Computed values

Task: estimate the r2SCAN + T-matrix and Boltzmann transport result for H at an interstitial site in 4H-carborundum (4H polytype, +1 charge state, free-carrier scattering neglected, directionally averaged) (remark: this method missed its lab check on dopants that give free carriers; the defect's scattering is probably a little low; rough, as an atom is too loosely held to be harmonic).
Answer: threshold defect concentration (lowering the lattice thermal conductivity at 300 K by 10%) 3.9e+18 cm⁻³ and threshold defect concentration (lowering the lattice thermal conductivity at 300 K by 50%) 1.4e+20 cm⁻³